formula, space group, system, method, remark, result
Li3SbNi2O6, C2/m, -, DFT-r2SCAN, -, net spin moment 0.33 μB per atom
HfZrS4, P-3m1, -, r2SCAN+D3(BJ), -, cell volume per atom 22.4 A^3/atom
TiZr2SiO8, No. 65, under uniaxial strain of -2% in the [100] direction, DFT-r2SCAN, doubtful, conduction-band effective mass 1.89 m0
In2Sc5YN8, No. 160, under uniaxial strain of +4.5% in the [11-20] direction, DFT-r2SCAN, -, hole conductivity effective mass (directional harmonic mean) 0.553 m0; axial stress under uniaxial loading (tensile positive) 13.43 GPa